{"formula": "β-Si3N4(0001) surface terminated with 6.0 OH nm⁻² and 6.0 NH nm⁻²", "case": "reaction O-H* + HfCp2Me2 → O-Hf(C5H5)2Me* + CH4 (HfCp2Me2 = bis(cyclopentadienyl)dimethylhafnium), supercell area of 1.50 nm²", "xc": "r²SCAN+rVV10", "remark": "the slab has a lower form", "interatomic distance across the newly formed Hf–O bond in the relaxed product [Å]": 2.03}
{"formula": "gaseous GaMe2(NCO)", "case": "name: (isocyanato)dimethylgallium", "xc": "binary-encounter-Bethe (BEB) theory on Hartree-Fock orbitals with an ωB97M-V threshold", "remark": "not checked against measurements", "total electron-impact ionization cross section at 10 eV [Å²]": 0.00387, "total electron-impact ionization cross section at 12 eV [Å²]": 0.264, "total electron-impact ionization cross section at 15 eV [Å²]": 1.11, "total electron-impact ionization cross section at 20 eV [Å²]": 3.64, "total electron-impact ionization cross section at 30 eV [Å²]": 7.67, "total electron-impact ionization cross section at 50 eV [Å²]": 11.3}
{"formula": "monoclinic ZrO2", "sg": "P21/c", "case": "interstitial C, charge +1, spin 1/2, about C1 symmetry, nucleus: Zr with 7 O at 2.08 to 2.24 Å and 1 C at 2.39 Å, 2.39 Å from the atom with the most spin", "xc": "r²SCAN on HSE06 geometries", "remark": "this charge is never the stable one", "CQ(⁹¹Zr) [MHz]": 32.0, "atomic spin population (Voronoi partitioning) [electrons]": 0.111}
{"formula": "a Si vacancy with added 4 H near the interface of SiO2 on the polar faces of 4H-SiC", "case": "3.2 Å into the 4H-SiC from interface 1, the Si face, (0001), of 4H-SiC against SiO2", "xc": "HISS", "remark": "one site in one model; not checked against measurements", "binding energy (positive if bound) relative to 4 free H atoms (Fermi level at the CBM of 4H-SiC) [eV]": 13.05}